## Mn in place of Ti paired with a vacancy of O at the head-to-tail 90° domain wall on (101) in tetragonal PbTiO3, net charge 0, defect placed at (0.5, 0.5, 0.5) and (0.5, 0.5, 0) in non-polar parent-cell coordinates, 89 Å² wall area per defect
r2SCAN+rVV10 results
remark: not checked against measurements
domain-wall binding energy of the defect (positive = bound): 0.316 eV
absolute energy difference between the two domains: 0.030 eV

## O-site vacancy at the (010)-plane 180° domain wall in Pca2₁ orthorhombic ZrO₂, tetragonal motif maintained across the boundary, polar layers not offset, defect with charge 0 at (0.25, 0.25, 0.25) in the paraelectric parent cell, O site in 4-fold coordination, 54 Å² of boundary per defect
HSE06 on r2SCAN+rVV10 geometries results
remark: not checked against measurements
domain-wall binding energy of the defect (positive = bound): -0.014 eV
absolute energy difference between the two domains: 0.003 eV

## O-site vacancy at the (010)-plane 180° domain wall in Pca2₁ orthorhombic HfO₂, with the tetragonal pattern reversed and the polar layers in register, which is locally Pbca, at -2% biaxial strain across the polar axis, charge 0, defect at (0.25, 0.75, 0.25) of the non-polar parent's cell, 3-fold O site, one defect per 52 Å² of wall
r2SCAN on r2SCAN+rVV10 geometries results
remark: not checked against measurements
domain-wall binding energy of the defect (positive = bound): 0.018 eV
absolute energy difference between the two domains: 0.000 eV

## titanium substituted on the hafnium site at the 180° domain wall on (010) in ferroelectric Pca2_1 Hf₀.₅Zr₀.₅O₂, no reversal of the tetragonal pattern, no shift between polar layers, [001]-ordered alternating cation planes, defect charge 0 e, site (0, 0, 0) in the nonpolar parent cell, areal defect density on the wall 1/(53 Å²)
r2SCAN on r2SCAN+rVV10 geometries results
remark: not checked against measurements
domain-wall binding energy of the defect (positive = bound): 0.246 eV
absolute energy difference between the two domains: 0.001 eV

## Zr in place of Hf at the 180° domain wall on (110) in polar orthorhombic (Pca21) HfO2, with the tetragonal pattern reversed and the polar layers in register, charge 0, defect at (0, 0, 0) of the non-polar parent's cell, one defect per 73 Å² of wall
r2SCAN on r2SCAN+rVV10 geometries results
remark: not checked against measurements
domain-wall binding energy of the defect (positive = bound): 0.000 eV
absolute energy difference between the two domains: 0.002 eV

## Fe in place of Hf at the 180° domain wall on (010) in polar orthorhombic (Pca21) Hf0.5Zr0.5O2, with the tetragonal pattern reversed and the polar layers in register, which is locally Pbca, cations ordered in planes that alternate along c, charge -1, defect at (0, 0, 0) of the non-polar parent's cell, one defect per 53 Å² of wall
PBEsol on r2SCAN+rVV10 geometries results
remark: not checked against measurements; uncorrected for its images' field, which can attract the wall
domain-wall binding energy of the defect (positive = bound): 0.003 eV
absolute energy difference between the two domains: 0.000 eV

## Sn in place of Zn at the 180° domain wall on (21-30) in wurtzite ZnO, an IDB* with a kink every 2½ cells, whose step moves those kinks, charge +2, one defect per 89 Å² of wall
HSE06 on r2SCAN+rVV10 geometries results
remark: not checked against measurements; uncorrected for its images' field, which can attract the wall
domain-wall binding energy of the defect (positive = bound): 0.279 eV
absolute energy difference between the two domains: 0.002 eV

## B-for-Zn substitution at the (213̄0) 180° domain wall of wurtzite-structure ZnO, kinked IDB*, kink spacing 2½ cells, migrating by kink motion, charge state +1, one defect per 89 Å² of wall
LDA on r2SCAN+rVV10 geometries results
remark: not checked against measurements; uncorrected for its images' field, which can attract the wall
domain-wall binding energy of the defect (positive = bound): 0.200 eV
absolute energy difference between the two domains: 0.000 eV